Simulation summary

Compound, Space group, Case, Theory, Shortest W–W distance [Å], Shortest W–Cu distance [Å], Shortest Cu–Cu distance [Å]
Cu, Fm-3m, "randomly placed W atoms on Cu sites, 5.8 per 100 lattice sites", GGA-PBEsol, 2.43, 2.53, 2.46